Calculated properties

| Formula | Symmetry | System | Functional | Remark | Result |
|---|---|---|---|---|---|
| β-Si3N4(0001) surface terminated with 6.0 NH2 and 6.0 NH per nm² | - | band of the bend of CH bonded to two C and Ru (mixed with the C-C stretch of CH bonded to two C and Ru; the 3rd highest in wavenumber of 4 such; 3 modes per cell) at the reacting site after the step N-H* + Ru(EtCp)(dmpd) → N-Ru(EtCp)* + Hdmpd (dmpd = 2,4-dimethylpentadienyl), 1.5 nm² supercell | r2SCAN+rVV10 | not checked against measurements; the product may have lower forms | IR intensity per cell with the field normal to the surface 13 km/mol |
| monoclinic hafnium dioxide | - | Sr_Hf–Ti_Hf complex, charge -1, spin 1/2, about C1 symmetry, nucleus: Hf with 7 O at 2.04 to 2.21 Å, 2.16 Å from the atom with the most spin | PBEsol on HSE06 geometries | this charge is never the stable one | ∫(ρ↑ − ρ↓) dV over the atom's Voronoi cell -0.005 electrons |
| near-interfacial Si DB (three back bonds to O) with added S in a stack of SiO2 on {0001}-oriented 4H-SiC | - | 4.6 Å into the a-SiO2 from interface 1, (0001) Si face of 4H-SiC in contact with SiO2 | HSE06 hybrid DFT | one site in one model; a lower structure may be missing; this method missed its lab check | position of the 0/-1 charge transition level relative to the valence-band maximum of 4H-SiC 1.88 eV |
| polar orthorhombic (Pca21) ZrO2 with Y on 6.25% of the cation sites and Mo on 3.12% of the cation sites | - | stress-free, one quasi-random Zr29Y2MoO64 cell, lowest unconstrained path found for polarization reversal in 32 formula units | HSE06 on r2SCAN+rVV10 geometries | - | computed band-gap energy (at the transition state) 3.66 eV |
| clean Ge(111)-2×2 with adatoms | - | reaction SbH3(g) → SbH2* + H* (dissociative adsorption; SbH2 goes to the Ge adatom and H to the Ge rest atom) at an adatom and the nearest rest atom (bare Ge and bare Ge), 1.66 nm² cell | RPBE//r2SCAN+rVV10 | not checked against measurements | adsorption energy of the reactant before it reacts (negative values mean binding) 0.14 eV; energy of the product relative to the separated reactants -0.79 eV |
| pristine α-Fe2O3(01-12) | - | reaction Fe* + WF6(g) → [1 W in Fe's place, with 3 F adsorbed]* + FeF3(g) at a top Fe atom (originally bonded to 5 O), surface unit cell of 1.35 nm² | r2SCAN+rVV10 | not checked against measurements; a structure isn't fully relaxed | ΔE of the conversion reaction -0.58 eV |
| clean GaAs(110) slab | - | C atom (bonded to 3 H and Si; one of 3 alike) of intact adsorbed SiMe3(NMe2), θ = 0.74 nm⁻² | HSE06 ΔSCF on r2SCAN+rVV10 geometries | not checked against measurements | C 1s BE shift referenced to C attached to 3 H and one Si in TMSDMA vapor -0.11 eV |
| (110) surface of CuCl | - | ligand transfer Cl* + CH3COOH → CH3COO* + HCl, which hands CH3COO to a top Cu atom (originally bonded to 3 Cl), surface unit cell of 1.60 nm² | HSE06-D3(BJ)//r2SCAN+rVV10 | not checked against measurements; the whole slab distorted, so it may not be the real surface | ΔE_ads before reaction (negative if bound) -0.72 eV; E_rxn for the most stable form of the surface found, isolated reactants to isolated products 0.79 eV |
| MgZnO2 | Pmc21 | Li on Zn's site, an ordered alloy | r2SCAN meta-GGA | - | number of unpaired electrons in the 0 charge state 1; number of unpaired electrons in the -1 charge state 0.0 |
| anatase TiO2(001) surface hydroxylated with 4.7 singly coordinated (terminal) OH per nm² | - | reaction O-H* + O-Ti(C5H5)(NMe2)2* → (O)2Ti(C5H5)(NMe2)* + HNMe2 (later ligand exchange; following O-H* + TiCp(NMe2)3 → O-Ti(C5H5)(NMe2)2* + HNMe2; the grafted Ti is bonded to one O of the surface), surface cell area 1.28 nm² | RPBE//r2SCAN+rVV10 | not checked against measurements | reaction energy with products at infinite separation -0.64 eV; reaction energy to infinitely separated products (best site among those sampled) -0.86 eV; pre-desorption reaction energy (to adsorbed products) 0.32 eV; energy cost of desorbing the gaseous product from the surface -0.96 eV |
| amorphous In-Ga-Zn oxide (In:Ga:Zn = 1:1:4) | - | O atom (bonded to 1 Ga and 2 Zn; 3.15 Å from the defect) at an O vacancy with one H 4.2 Å away (charge -1; as H on metal; the missing O was bonded to 1 In and 3 Zn; the metals nearest to the vacant site are Ga at 1.5 Å, In at 1.8 Å, Zn at 2.5 Å, Zn at 2.6 Å and Zn at 3.3 Å) | LAK on r2SCAN geometries | such values missed their lab check; a learned potential made the glass; metals trap two of the electrons, and in HSE06 such forms are almost never as stable as charge +1 | C_Q (e²qQ/h) of ¹⁷O 4.67 MHz |
| hydroxylated Al2O3(0001) of the α phase, with 15.3 bridging OH groups per nm² | - | reaction O-H* + AlHMe2 → O-AlMe2* + H2 (first ligand exchange), 1.37 nm² surface cell | transition-state theory on r2SCAN+rVV10 | this method missed its lab check on barriers; a higher saddle may lie on the way; other bonds change too | log10(k/s⁻¹) from the adsorbed state at 100 °C 8.3; log10(k/s⁻¹) from the adsorbed state at 200 °C 9.2; log10(k/s⁻¹) from the adsorbed state at 300 °C 9.8; log10(k/s⁻¹) from the adsorbed state at 400 °C 10.2 |
| excess hydrogen atom in a-W36Si14N50 | - | ensemble average over cells | r2SCAN meta-GGA | not checked against measurements; a learned potential made the glass | ZPE correction to E_perm from H2 gas 0.05 eV |
| indium(III) phosphide | - | Cr_In center, total magnetic moment 3 μB for q = 0 and 4 μB for q = -1 | HISS | such values missed their lab check | relaxation energy in charge state 0, from the equilibrium geometry of charge state -1 0.22 eV; HR factor, q = 0, starting at the q = -1 geometry 12; effective harmonic phonon energy of the q = 0 potential energy curve in the 0/-1 configuration coordinate diagram 16 meV; relaxation energy in charge state -1, from the equilibrium geometry of charge state 0 0.22 eV; HR factor, q = -1, starting at the q = 0 geometry 12; effective harmonic phonon energy of the q = -1 potential energy curve in the 0/-1 configuration coordinate diagram 17 meV |
| a-In-Zn-O (cation ratio In:Zn = 1:1) | - | Zn atom (bonded to 4 O; 3.99 Å from the defect) at an O vacancy (charge +2; the missing O was bonded to 4 In; nearest metals In at 2.6 Å, In at 2.7 Å, In at 2.7 Å, In at 2.8 Å and Zn at 3.4 Å) | r2SCAN meta-GGA | such values missed their lab check; a learned potential made the glass; includes a lasting rearrangement of the glass; the sign means little, as η is near 1 | ⁶⁷Zn NMR quadrupolar coupling parameter C_Q 19.1 MHz; electric field gradient asymmetry parameter 0.92 |
| substitutional C on an O site with added H near the amorphous SiO2/amorphous InGaZnO4 interface | - | 1.2 Å from interface 1 on the amorphous SiO2 side | HISS | one site in one model; its depth differs with its charge; not checked against measurements | dissociation energy for release of a free H atom, defect charge q = +1 in both initial and final states 4.62 eV |
| elementary step CCCC(C)O* → CCCCC* + O* on the Al/Cu-terminated η2-CuAl(001) surface, with cell axes ordered b < c < a | - | - | r2SCAN+rVV10//rev-vdW-DF2 | not checked against measurements; the surface itself rearranges | energy change of the surface reaction, each species adsorbed on its own -0.49 eV |
| V_O–2H complex near the Si4O5N2/Si(001) interface | - | in the silicon, 0.6 Å away from interface 2 | r2SCAN meta-GGA | one site in one model; shallow levels aren't counted; a nearby site is lower; a lower state of another sort isn't counted | q for all EF within the Si band gap 0.00 e |
| amorphous In-Ga-Zn oxide (In:Ga:Zn = 1:4:1) | - | O atom (bonded to 3 Ga; 3.75 Å from the defect) at interstitial H (charge -1; as H on metal; nearest metals Ga at 1.7 Å, Zn at 1.8 Å, Ga at 2.8 Å, Ga at 3.0 Å and Ga at 3.1 Å) | HSE06 on r2SCAN geometries | such values missed their lab check; a learned potential made the glass; usually not the lowest form at this charge | C_Q (e²qQ/h) of ¹⁷O 6.15 MHz |
| AlSc | Pm-3m | W_Sc center | PBEsol on r2SCAN geometries | not checked against measurements | heat of solution of tungsten (references: bulk W and bulk Sc) 2.33 eV |
| decomposition of N2O* into NO* and N* over Rh(111) with MeCp preadsorbed at 1.9 × 10¹⁴ cm⁻² | - | 1.57 nm² surface supercell | optB88-vdW//rev-vdW-DF2 | the same calculation in rev-vdW-DF2 missed its lab check on clean surfaces' barriers | Ea from the adsorbed reactant 0.42 eV; reverse barrier referenced to the products adsorbed separately 2.07 eV; transition-state energy relative to the gas-phase reactant -0.50 eV |
| decomposition of AlCl3* to AlCl2* + Cl* on Al/Ni-terminated NiAl(110) preloaded with 3.0 (EtCp)/nm² | - | 1.64 nm² surface supercell | RPBE//rev-vdW-DF2 | any barrier to entering the layer is left out | transition-state energy relative to the gas-phase reactant 0.21 eV |
| Ga3-coordinated Se that takes the place of an N dangling-bond atom near the interface of Si3N4 deposited on polar-face GaN | - | N-face GaN(000-1)/Si3N4, interface no. 2, 1.1 Å on the GaN side | HSE06 hybrid DFT | one site in one model; not checked against measurements | passivation reaction energy (negative if exothermic) exchanging atoms with trigonal Se and N2 molecules (Fermi level at mid-gap of GaN) -1.29 eV |
| elementary step *SiF3 → *SiF2 + *F on tetragonal-phase MoSi2(110) with mixed Mo/Si termination | - | - | harmonic transition-state theory on rev-vdW-DF2 | this method missed its lab check on barriers | decadic logarithm of the forward rate coefficient in s⁻¹ at 200 °C 5.5; decadic logarithm of the forward rate coefficient in s⁻¹ at 300 °C 6.8; decadic logarithm of the forward rate coefficient in s⁻¹ at 400 °C 7.7; log10 of the reverse rate constant in s⁻¹ at 300 °C, per site at unit coverages 11.6 |